{"compound": "SrCuO2", "space_group": "Cmcm", "system": "Mn substituting for Cu, 1 in 8", "method": "DFT (PBEsol)", "remark": "doubtful", "spin polarization around the Fermi energy [%]": -5.07, "cell spin magnetic moment [μB]": 3.752}
{"compound": "scandium vanadate(010) slab", "space_group": "P2/c", "system": "10.4 Å film", "method": "MS1", "VBM depth below vacuum [eV]": 7.81}
{"compound": "lithium manganese(III) oxide", "space_group": "Fddd", "method": "DFT (PBEsol)", "calculated largest spacing between adjacent energy levels near the Fermi level [eV]": 0.889, "calculated gap between the highest occupied and lowest unoccupied levels [eV]": 0.889}
{"compound": "HfTiO4", "space_group": "P2/c", "method": "r2SCAN meta-GGA", "remark": "doubtful: the cells may differ in a second way, such as a distortion that only some of them made, so their differences needn't come from the stated change", "ρ [g/cm3]": 7.269, "nearest-neighbor distance averaged over all atoms [Å]": 1.933, "lattice constant a [Å]": 4.749, "cell parameter along the b axis [Å]": 5.544, "c [Å]": 5.044, "cell angle beta (conventional cell) [°]": 92.61, "experimental value": "HfTiO4 (Pbcn): density = 7.21 g/cm³"}
{"compound": "Pd4Ag5", "space_group": "C2/m", "system": "Cu-for-Pd substitution (next to 8 Ag and 4 Pd), 1 in 16", "method": "DFT (PBEsol)", "energy of substitution [eV]": 0.13}
{"compound": "Mg2Cd2HgSeTe4", "space_group": "C2", "method": "r2SCAN meta-GGA", "average volume per atom [A^3/atom]": 33.1}
{"compound": "bixbyite yttrium oxide", "system": "Na-for-Y substitution (site 1 of 2), 1 in 16", "method": "PBEsol+SOC", "cell spin magnetic moment [μB]": 1.992, "highest spin moment of any atom [μB]": 0.129, "largest single-atom μ_orb (magnitude) [μB]": 0.004}
{"compound": "Ta3Mo3S5NSe6", "system": "atomically thin sheet, close pair", "method": "DFT (PBEsol)", "remark": "doubtful", "E_vac − EF [eV]": 5.81}
{"compound": "Ga3Al3As2Sb4", "space_group": "P3m1", "system": "B-for-Ga substitution (site 2 of 3), 1 in 12", "method": "HISS", "calculated largest spacing between adjacent energy levels near the Fermi level [eV]": 0.520, "calculated gap between the highest occupied and lowest unoccupied levels [eV]": 0.520}
{"compound": "cesium hexafluoroplatinate(IV)", "space_group": "P-3m1", "system": "(11-20) slab, 9.3 Å film", "method": "HSEsol", "E_vac − E_CBM [eV]": 3.24}
{"compound": "In5Al", "space_group": "Cmmm", "system": "neutral In vacancy (site 1 of 3), 36-atom cell", "method": "HSE06 hybrid DFT", "density of electronic states g(E) within roughly 0.4 eV on either side of the Fermi level [states/eV per atom]": 0.415}
{"compound": "RuCo3Cu(11-20) slab", "space_group": "R3m", "system": "6.3 Å film", "method": "DFT (PBEsol)", "E_vac − EF [eV]": 4.60}
{"compound": "In2SeS", "space_group": "Pmn21", "system": "sheet, 1 layer", "method": "HSE06+D3", "cleavage energy [J/m^2]": 0.19}
{"compound": "Pd6AuIn8", "space_group": "R-3", "system": "neutral Au-on-Pd antisite defect, 30-atom cell", "method": "r2SCAN meta-GGA", "density of electronic states g(E) within roughly 0.4 eV on either side of the Fermi level [states/eV per atom]": 0.316}
{"compound": "In3GaAl4P8", "space_group": "P3m1", "system": "Zn-for-Ga substitution, 1 in 4", "method": "HSE06 hybrid DFT", "calculated largest spacing between adjacent energy levels near the Fermi level [eV]": 1.926, "calculated gap between the highest occupied and lowest unoccupied levels [eV]": 0.000}
{"compound": "Hf2ScRu4In", "space_group": "P2/m", "method": "PET-OMat-S (machine-learned potential)", "bulk modulus [GPa]": 173}
{"compound": "Hg4TeSO8", "space_group": "P2", "system": "sheet, 1 layer", "method": "r2SCAN+D3(BJ)", "cleavage energy [J/m^2]": 0.52}
{"compound": "Ba3Zn2Sn2Pb2", "space_group": "Cm", "method": "r2SCAN meta-GGA", "E_form [eV per atom]": -0.62}
{"compound": "TaPbSeS", "space_group": "C2/m", "method": "r2SCAN meta-GGA", "average volume per atom [A^3/atom]": 23.2}
{"compound": "Hf2GaC(11-20) slab", "space_group": "R-3m", "system": "6.5 Å film", "method": "DFT (PBEsol)", "E_vac − EF [eV]": 3.36}
{"compound": "WAl4", "space_group": "Cm", "system": "Mo-for-W substitution (10-fold site), 1 in 6", "method": "r2SCAN meta-GGA", "energy of substitution [eV]": -0.54}
{"compound": "YSc2InN4", "space_group": "Imma", "system": "(110) surface, 4.6 Å film", "method": "HSE06 hybrid DFT", "calculated lowest direct bandgap [eV]": 2.085}
{"compound": "Zr2GaN(11-20) slab", "space_group": "R3m", "system": "8.1 Å film", "method": "DFT-LDA", "density of electronic states g(E) within roughly 0.2 eV on either side of the Fermi level [states/eV per atom]": 0.640}
{"compound": "Ag2HgGeSe2Te2(110) slab", "space_group": "Fmm2", "system": "15.3 Å film", "method": "r2SCAN+rVV10", "specific surface energy [J/m^2]": 0.36}